Calculated properties

1. Ba8AuSb5 (I-4): r2SCAN+rVV10 energy above hull 0.0 meV/atom, cohesive energy 3.80 eV/atom, density 5.62 g/cm³, formation energy with spin-orbit coupling -1.250 eV/atom